Simulation summary

Compound	Symmetry	Case	Method	Formation energy E_f [eV]
MoTaW2	Fm-3m	neutral Mo-site vacancy, 32-atom cell, μ_i = μ_i(pure element)	SevenNet-l3i5 (machine-learned potential)	4.44